formula & space group & system & theory & result \\
\hline
Tb3GaO6 & Cmc21 & - & hybrid DFT (HSE06) & density 7.94 g/cm³; energy above competing phases -2 meV/atom \\
DyVO3 & Pnma & - & r2SCAN+U & energy of formation -3.32 eV per atom \\
CeFe₆Ga₆ & Immm & - & DFT-PBEsol & log10 of the Kondo temperature in K 3.6; share of the time for which Ce's 4f shell is empty, in the Kondo model 37 %; depth of Ce's 4f level below the Fermi level, without mixing 1.1 eV; mean strength of the 4f shell's mixing over the 3 eV below the Fermi level 160 meV \\
Ba2Pd5As3 & Ibam & (010) surface, slab: large & RPBE & adsorption energy of O by RPBE 0.85 eV; adsorption energy of CO by RPBE -1.12 eV; adsorption energy of O less that of CO by RPBE 1.964 eV \\